First-principles data

Crystal & Case & Functional & Remark & Shortest S-H bond distance [Å] & Largest bond length d(S–H) [Å] & r(S-Zn) [Å] & H-to-acceptor separation in the shortest hydrogen bond donated to sulfur [Å] \\
\hline
zinc-blende ZnS(110), with one H2S for each top Zn, a third of them split into SH and H & surface S atom (bonded to 2 H and Zn; donating 2 H bonds to S; 0.1 Å below the surface's top heavy atom; one of 4 alike) & r2SCAN+rVV10 & the surface is metastable, as it has a lower form & 1.36 & 1.38 & 2.43 & 2.25 \\